Simulation summary

We ran HSE06 on substitutional F at the O site in a-InGaZnO with In:Ga:Zn = 5:1:6 (at an O site with original In–O bond lengths of 2.14, 2.20 and 2.21 Å) (remark: a learned potential made the glass; not checked against measurements; one site in one model; includes a lasting rearrangement of the glass) and found that its transition level below conduction band (+1/-1) is -0.81 eV.

We ran optB88-vdW//rev-vdW-DF2 on NH₂NH on acac-precovered Ru(0001) (1.9 acac/nm²) (1.59 nm² cell, acac: acetylacetonate) (remark: the same calculation in rev-vdW-DF2 missed its lab check on clean surfaces) and found that its formation energy (against NH3(g) and H2(g)) is 0.20 eV.

We ran rev-vdW-DF2//r2SCAN+rVV10 on SiH2(NMe2)2 adsorbed on Si(100)-(2×1), with one OH and one H on each dimer, and every OH on the same side of the row (associative (non-dissociative) adsorption at 0.85 nm⁻²) (remark: not checked against measurements) and found that its adsorption energy (negative if bound) is -0.84 eV.

We ran r2SCAN+rVV10 on the reaction Ti(NMe2)4 → C8H23N4Ti* + H* (by C-H scission; Ti(NMe2)4 = tetrakis(dimethylamido)titanium) on clean Cu(111) (supercell area of 0.88 nm²) (remark: this method missed its lab check on barriers; crowded by its periodic images) and found that its activation barrier (from the adsorbed state) is 0.97 eV and its transition-state energy (relative to the separated reactants) is -0.56 eV.